DFT results

formula, space group, method, remark, magnetic moment [μB/atom]
SrLa3Ni2O8, Amm2, r2SCAN+U, the magnetic order is undecided, 0.2
WGaSi, Fdd2, r²SCAN, -, 0.0
LuZrMnB6, Pbam, r²SCAN, -, 0.0
KGa2SbSe2, P-4m2, r2SCAN+rVV10, -, 0.0
CoIr2S5, C2/c, r2SCAN+rVV10, -, 0.1
Ni4AlAs3, P-6m2, r²SCAN, -, 0.0
MgVCrCuZnSn, Cmcm, r²SCAN, the magnetic order is undecided, 0.0
NaAgFe2S4, Pc, HSE06, -, 0.0
Al4GeC2, Fd-3m, r²SCAN, -, 0.0
LuOsPd, P63/mmc, r²SCAN, -, 0.0
Cr(NH3)4O(OH)·2H2O, Cm, r2SCAN+rVV10, -, 0.0
SrMgTe2, I-42d, HSE06, -, 0.0
TiRu3B2, Pnma, r²SCAN, -, 0.0
PrH3, Imm2, r²SCAN, 4f moments left out, 0.0
Mg2SiO4, P1, r²SCAN, -, 0.0
AgNiPS4, C2/m, r2SCAN+rVV10, -, 0.0
Ca3AsN, Pnma, r²SCAN, -, 0.0
MnRu2Se5, Cmc21, r2SCAN+rVV10, -, 0.0
GeSe, Pm, optB86b-vdW, -, 0.0
CaLa2ZrSe6, P-31m, r²SCAN, -, 0.0
Mn4Ge, C2/m, r²SCAN, -, 0.0
Ba3SrCu2Se4, P3, r²SCAN, -, 0.0
MgInZrN3, Pmma, r²SCAN, -, 0.0
TaMo2N3, C2/m, r²SCAN, -, 0.0
Y3CuAs2O2, P21/m, r2SCAN+rVV10, -, 0.0
Sb4As2Te3, Cm, r2SCAN+rVV10, -, 0.0
Cs2Au3, Immm, r²SCAN, -, 0.0
RbLuZnWO6, P21, r2SCANh, -, 0.0
SrRu2O4, Pnma, r²SCAN, -, 0.0
PaTiN3, Pnma, r²SCAN, -, 0.0
BaPt5In2, Cmc21, r²SCAN, -, 0.0
Y2Ti2O7, C2/m, PBEsol, -, 0.0